Within HSE, iron at the indium position (Fe_In) in bixbyite In2O3 (charge +2, spin 3/2, on the In site with 6 O at a mean 2.18 Å, about S6 symmetry, nucleus: In with 6 O at 2.13 to 2.23 Å, 6.35 Å from the atom with the most spin, mean of 6 alike) is found to have a ¹¹⁵In nuclear quadrupole coupling constant of -105 MHz, an asymmetry parameter η of 0.65 and a spin-up minus spin-down electron count in the atom's Voronoi cell of 0.000 electrons.

Li on Zn's site next to N on O's site in InGaZnO4 [P2/m] (Ga and Zn ordered in rows, charge -1, spin 1/2, on the O site with 2 Ga and 2 Zn at a mean 2.03 Å, about Cs symmetry, nucleus: In with 6 O at 2.15 to 2.22 Å, 3.14 Å from the atom with the most spin) was studied in r²SCAN on HSE06 geometries, where its ¹¹⁵In nuclear quadrupole coupling constant equals 144 MHz and its spin-up minus spin-down electron count in the atom's Voronoi cell equals -0.001 electrons.